Calculated properties

Compound  Space group  Method  Result
monoclinic K2CeSbSe4  P2/m, no. 10  r2SCAN+rVV10  electron mass (along b) 0.18 m_e; electron mass (at 4° from the normal to the bc plane) 0.62 m_e; electron mass (at 4° from c) 1.0 m_e
ThSbSe  P4/nmm  r2SCAN+rVV10  field gradient Vzz (Th) -9.73 ×10²¹ V/m²; field gradient's asymmetry (Th) 0.00; quadrupole coupling size (Th) 731 MHz; highest NQR line (Th) 219 MHz; field gradient Vzz (Sb) -26.9 ×10²¹ V/m²; field gradient's asymmetry (Sb) 0.00
Hf3Cu2In3  P-62m  r2SCAN  colour CIELAB (L*) 78; colour CIELAB (a*) 2; colour CIELAB (b*) 1; colour CIELAB (C*) 2
fluorite-type americium(IV) oxide  -  HSE06  calculated least direct gap 1.36 eV
tetragonal TiFe2Ir  P4/mmm, no. 123  r2SCAN  electrons per atom (filled shells, Ti 3d) 2.9; band centre from the Fermi level (filled shells, Ti 3d) -2.76 eV; electrons per atom (filled shells, Fe 3d) 6.7; band centre from the Fermi level (filled shells, Fe 3d) -2.81 eV; electrons per atom (filled shells, Ir 5d) 8.1; band centre from the Fermi level (filled shells, Ir 5d) -3.52 eV
monoclinic K2AgLaCl6  P21/c, no. 14  r2SCAN+rVV10 shifted to the HSE06 gap  refractive index at long wavelengths 1.71; electronic permittivity 2.94; refractive index at 589 nm 1.74; birefringence at long wavelengths 0.011; birefringence at 589 nm 0.012; Abbe number 40
orthorhombic CaCuGa4  Cmcm, no. 63  r2SCAN  reflectance (450 nm) 69 %; reflectance (550 nm) 72 %; reflectance (633 nm) 74 %; reflectance (650 nm) 73 %
LiPd  P-6m2  r2SCAN  electrons per atom (filled shells, Pd 4d) 9.5; band centre from the Fermi level (filled shells, Pd 4d) -2.69 eV
tetragonal ScNi2Ag  P4/mmm, no. 123  r2SCAN  states at the Fermi level per eV per atom of its element (Sc 3d) 0.10; states at the Fermi level per eV per atom of its element (Ni 3d) 0.25; states at the Fermi level per eV per atom of its element (Ag 4d) 0.017
orthorhombic Nb2Ru3Pt3  Pmmm, no. 47  r2SCAN  states at Fermi level with spin-orbit coupling 0.44 per eV per atom; cohesive energy with spin-orbit coupling 6.34 eV/atom
tetragonal Ca2MgAu3Zn4  P-4m2, no. 115  r2SCAN  formation energy -0.49 eV per atom
tetragonal SrLaRh2N2  P-4m2, no. 115  r2SCAN  mean interband ε2 from 800 to 2500 nm 13
NbSeS  R3m  r2SCAN+rVV10  calculated least direct gap 0.32 eV
orthorhombic Sc4Rh3Ge  Pmmm, no. 47  r2SCAN  width of hyperbolic range 0.00 eV; mean interband ε2 from 800 to 2500 nm 42
WC-type tantalum monoarsenide  -  r2SCAN  states at the Fermi level per eV per atom of its element (Ta 5d) 0.26; states at the Fermi level per eV per atom of its element (As 4s) 0.001; states at the Fermi level per eV per atom of its element (As 4p) 0.011
cubic VCoNiAl  F-43m, no. 216  r2SCAN  interband ε2 (0.5 eV) 8.1; interband ε2 (0.75 eV) 11; interband ε2 (1 eV) 12; interband ε2 (1.25 eV) 15; interband ε2 (1.5 eV) 16; interband ε2 (2 eV) 27